Computed values

With LDA, we obtain for intermetallic BaCa in R3̄m an electronic density of states near the Fermi level (within about 0.4 eV) of 1.532 states/eV per atom.
Calculations on a neutral Sb-on-Hf antisite defect (Sb_Hf) in Hf₂ZrNi₄Sb₄ (hafnium zirconium nickel antimonide) in I4̄2m (33-atom cell, μ_i = μ_i(pure element)) with HSE06 (remark: doubtful: it includes the strain energy of another functional's geometry) yield an E_form of 3.45 eV.
With HSE06, we obtain for the (101̄0) surface plane of ZrOsAs (zirconium osmium arsenide) in P6̄2m (5.7 Å slab) a theoretical bandgap of 0.00 eV. Experimentally, bulk ZrOsAs (C22 (Fe2P type), P-62m) has a band gap of 0 eV (a metal, no gap).
With r2SCAN+rVV10, we obtain for CaGe₂P₂ in R3̄m a lattice parameter a of 3.810 Å and a unit cell dimension c of 24.35 Å.
Calculations on Al5GaTe6 in Cm with r2SCAN+D3(BJ) yield a formation energy per atom of -0.43 eV atom⁻¹.
With HSEsol+SOC, we obtain for Bi₂AgS₃F(010) in P2₁/m (9.8 Å slab) an electron affinity of 3.97 eV.
With r2SCAN, we obtain for a thin (101̄0)-oriented layer of Ti₂Ge (titanium germanide) (around 12 angstroms thick, outermost titanium swapped out for zirconium) a theoretical bandgap of 0.00 eV.
Calculations on the (001) surface of rock-salt InAs in Fm-3m (11.3 Å film) with rMGGAC (remark: doubtful: the run may have ended in a false, metastable or unconverged electronic or spin state) yield an electronic density of states near the Fermi level (within about 0.2 eV) of 0.471 states/eV per atom.
With HSE06, we obtain for Cu-site Au (Au_Cu) in BaCu₂O₂ (barium copper oxide) in I4₁/amd (substitution level 1/12) a substitutional energy of 0.69 eV.
Calculations on Li₂CN₂(100) in I4/mmm (5.5 Å slab) with LDA yield an electron affinity of 1.75 eV.
With r2SCAN, we obtain for the (100) surface of Sr2AlO4 in I4/mmm (9.4 Å film) an average nearest-neighbor distance of 2.073 Å, a geometric slab thickness excluding atomic radii of 7.848 Å and a shortest nearest-neighbor distance of 1.824 Å.
With PBEsol, we obtain for Cu₂C₂N₂TeS in Pm a direction-averaged hole mass m_h (harmonic mean) of 0.415 mₑ.